DFT results

r2SCAN meta-GGA run on LaNi2B2C in I4/mmm finished: V_zz(C) = -2.15 ×10²¹ V/m², carbon electric field gradient (EFG) asymmetry parameter = 0.00
r2SCAN+rVV10 run on CH6N5NaO3 in C2/c finished: V_zz(C) = -1.17 ×10²¹ V/m², carbon electric field gradient (EFG) asymmetry parameter = 0.51
r2SCAN+rVV10 run on Na2HgI4 in Fd-3m finished: V_zz(Na) = 0.22 ×10²¹ V/m², sodium electric field gradient (EFG) asymmetry parameter = 0.00, absolute value of eQV_zz/h at the sodium nucleus = 0.554 MHz, highest Na NQR frequency = 0.277 MHz, V_zz(Hg) = 0.00 ×10²¹ V/m², V_zz(I) = 46.7 ×10²¹ V/m²
r2SCAN+rVV10 run on TiMo2Se4S2 in P3m1 finished: V_zz(Ti) = -5.30 ×10²¹ V/m², titanium electric field gradient (EFG) asymmetry parameter = 0.00, absolute value of eQV_zz/h at the titanium nucleus = 31.7 MHz, highest Ti NQR frequency = 6.79 MHz
r2SCAN meta-GGA run on SiO2 in C2/c finished: V_zz(Si) = 0.57 ×10²¹ V/m², silicon electric field gradient (EFG) asymmetry parameter = 0.48
r2SCAN meta-GGA run on La8RuIrPd2 in P2/m finished: V_zz(Ru) = -9.34 ×10²¹ V/m², ruthenium electric field gradient (EFG) asymmetry parameter = 0.76, absolute value of eQV_zz/h at the ruthenium nucleus = 104 MHz, highest Ru NQR frequency = 28.6 MHz, V_zz(Pd) = -16.9 ×10²¹ V/m², palladium electric field gradient (EFG) asymmetry parameter = 0.50
r2SCAN meta-GGA run on BaNb2O4 in Pbcm finished: V_zz(Ba) = -34.5 ×10²¹ V/m², barium electric field gradient (EFG) asymmetry parameter = 0.30, absolute value of eQV_zz/h at the barium nucleus = 197 MHz, highest Ba NQR frequency = 99.8 MHz
r2SCAN meta-GGA run on Ag5InGa2 in Immm finished: V_zz(In) = 3.07 ×10²¹ V/m², indium electric field gradient (EFG) asymmetry parameter = 0.56, absolute value of eQV_zz/h at the indium nucleus = 57.3 MHz, highest In NQR frequency = 9.29 MHz, V_zz(Ga) = 4.90 ×10²¹ V/m², gallium electric field gradient (EFG) asymmetry parameter = 0.90
r2SCAN meta-GGA run on Zr2Nb4Ge3C3 in C2/c finished: V_zz(Zr) = -1.30 ×10²¹ V/m², zirconium electric field gradient (EFG) asymmetry parameter = 0.84, absolute value of eQV_zz/h at the zirconium nucleus = 5.53 MHz, highest Zr NQR frequency = 1.50 MHz
r2SCAN meta-GGA run on Sc2AsS in R-3m finished: V_zz(Sc) = 0.16 ×10²¹ V/m², scandium electric field gradient (EFG) asymmetry parameter = 0.00, absolute value of eQV_zz/h at the scandium nucleus = 0.831 MHz, highest Sc NQR frequency = 0.178 MHz, V_zz(As) = 0.57 ×10²¹ V/m², arsenic electric field gradient (EFG) asymmetry parameter = 0.00
r2SCAN meta-GGA run on Cr3N2 in R-3c finished: V_zz(Cr) = 2.20 ×10²¹ V/m², chromium electric field gradient (EFG) asymmetry parameter = 0.84, absolute value of eQV_zz/h at the chromium nucleus = 7.97 MHz, highest Cr NQR frequency = 4.43 MHz, V_zz(N) = -0.58 ×10²¹ V/m², nitrogen electric field gradient (EFG) asymmetry parameter = 0.14
r2SCAN+rVV10 run on C14H18Cl2N6O6 in P-1 finished: V_zz(Cl) = 34.2 ×10²¹ V/m², chlorine electric field gradient (EFG) asymmetry parameter = 0.15, absolute value of eQV_zz/h at the chlorine nucleus = 67.6 MHz, highest Cl NQR frequency = 33.9 MHz
r2SCAN meta-GGA run on Li3BaReN3 in R-3 finished: V_zz(N) = -2.30 ×10²¹ V/m², nitrogen electric field gradient (EFG) asymmetry parameter = 0.37, absolute value of eQV_zz/h at the nitrogen nucleus = 1.14 MHz, highest N NQR frequency = 0.961 MHz
r2SCAN meta-GGA run on Na2LiCuO2 in P42/mnm finished: V_zz(Na) = -0.74 ×10²¹ V/m², sodium electric field gradient (EFG) asymmetry parameter = 0.00, absolute value of eQV_zz/h at the sodium nucleus = 1.87 MHz, highest Na NQR frequency = 0.936 MHz, V_zz(Li) = -0.67 ×10²¹ V/m², lithium electric field gradient (EFG) asymmetry parameter = 0.11
r2SCAN meta-GGA run on Ba2RhAu in Amm2 finished: V_zz(Rh) = 3.94 ×10²¹ V/m², rhodium electric field gradient (EFG) asymmetry parameter = 0.35
r2SCAN meta-GGA run on MnCo2Zn in Imm2 finished: V_zz(Mn) = 2.46 ×10²¹ V/m², manganese electric field gradient (EFG) asymmetry parameter = 0.00, absolute value of eQV_zz/h at the manganese nucleus = 19.7 MHz, highest Mn NQR frequency = 5.90 MHz, V_zz(Zn) = 2.95 ×10²¹ V/m², zinc electric field gradient (EFG) asymmetry parameter = 0.22
r2SCAN meta-GGA run on TaNb4Si3 in I4/mcm finished: V_zz(Ta) = -5.70 ×10²¹ V/m², tantalum electric field gradient (EFG) asymmetry parameter = 0.00, absolute value of eQV_zz/h at the tantalum nucleus = 437 MHz, highest Ta NQR frequency = 93.7 MHz, V_zz(Nb) = -0.80 ×10²¹ V/m², niobium electric field gradient (EFG) asymmetry parameter = 0.11
r2SCAN+rVV10 run on Rb2CaCl3F in Immm finished: V_zz(Rb) = 1.61 ×10²¹ V/m², rubidium electric field gradient (EFG) asymmetry parameter = 0.78, absolute value of eQV_zz/h at the rubidium nucleus = 5.21 MHz, highest Rb NQR frequency = 2.86 MHz, V_zz(Ca) = -5.15 ×10²¹ V/m², calcium electric field gradient (EFG) asymmetry parameter = 0.08
r2SCAN meta-GGA run on LiCuTe in P4/nmm finished: V_zz(Li) = 0.006 ×10²¹ V/m², lithium electric field gradient (EFG) asymmetry parameter = 0.00, absolute value of eQV_zz/h at the lithium nucleus = 0.0057 MHz, highest Li NQR frequency = 0.0028 MHz, V_zz(Cu) = -0.74 ×10²¹ V/m², copper electric field gradient (EFG) asymmetry parameter = 0.00
r2SCAN+rVV10 run on NaGa2PaI8 in P2/m finished: V_zz(Na) = -0.23 ×10²¹ V/m², sodium electric field gradient (EFG) asymmetry parameter = 0.73, absolute value of eQV_zz/h at the sodium nucleus = 0.572 MHz, highest Na NQR frequency = 0.310 MHz, V_zz(Ga) = 4.77 ×10²¹ V/m², gallium electric field gradient (EFG) asymmetry parameter = 0.25
r2SCAN+rVV10 run on C14H10CuN2O11Sr in P-1 finished: V_zz(Sr) = 3.20 ×10²¹ V/m², strontium electric field gradient (EFG) asymmetry parameter = 0.99, absolute value of eQV_zz/h at the strontium nucleus = 23.6 MHz, highest Sr NQR frequency = 3.59 MHz, V_zz(Cu) = -11.3 ×10²¹ V/m², copper electric field gradient (EFG) asymmetry parameter = 0.28
r2SCAN meta-GGA run on Mg5Al in P1 finished: V_zz(Al) = 0.63 ×10²¹ V/m², aluminum electric field gradient (EFG) asymmetry parameter = 0.80, absolute value of eQV_zz/h at the aluminum nucleus = 2.25 MHz, highest Al NQR frequency = 0.615 MHz
r2SCAN meta-GGA run on LiIO2F2 in Cmcm finished: V_zz(Li) = -0.21 ×10²¹ V/m², lithium electric field gradient (EFG) asymmetry parameter = 0.34, absolute value of eQV_zz/h at the lithium nucleus = 0.204 MHz, highest Li NQR frequency = 0.104 MHz, V_zz(I) = -71.0 ×10²¹ V/m², iodine electric field gradient (EFG) asymmetry parameter = 0.74
r2SCAN+rVV10 run on La4GeS3 in R-3m finished: V_zz(Ge) = 1.28 ×10²¹ V/m², germanium electric field gradient (EFG) asymmetry parameter = 0.00, absolute value of eQV_zz/h at the germanium nucleus = 6.07 MHz, highest Ge NQR frequency = 1.01 MHz